Computed values

r2SCAN+rVV10 run on substrate-free ZrO2 film with a thickness of 8 cation layers, cut parallel to the (011) plane of the polar Pca21 crystal, c as the polar axis, O exchanged for F on the negative surface and F⁻ adsorbed on the positive surface, 1 of each per 1×2 cell of area 76 Å² (remark: not checked against measurements; it may have no barrier to the lower form; only metastable) finished: average cation Bader charge in cation layer 1 (counted from the positive polar surface) = 2.63 e, average cation Bader charge in cation layer 2 (counted from the positive polar surface) = 2.66 e, average cation Bader charge in cation layer 3 (counted from the positive polar surface) = 2.68 e, average cation Bader charge in cation layer 4 (counted from the positive polar surface) = 2.68 e, average cation Bader charge in cation layer 5 (counted from the positive polar surface) = 2.68 e, average cation Bader charge in cation layer 6 (counted from the positive polar surface) = 2.67 e
r2SCAN+rVV10 run on free-standing (112) slab of tetragonal (P42/nmc) HfO2 with 8 cation layers, indices for (a, b, c) = (3.6, 3.6, 5.2) Å, 2 H2O(ads) per 36 Å² on each side (remark: not checked against measurements; it may have no barrier to the lower form; only metastable) finished: average cation Bader charge in cation layer 1 from the surface (averaged over both surfaces) = 2.68 e, average cation Bader charge in cation layer 2 from the surface (averaged over both surfaces) = 2.65 e, average cation Bader charge in cation layer 3 from the surface (averaged over both surfaces) = 2.68 e, average cation Bader charge in cation layer 4 from the surface (averaged over both surfaces) = 2.67 e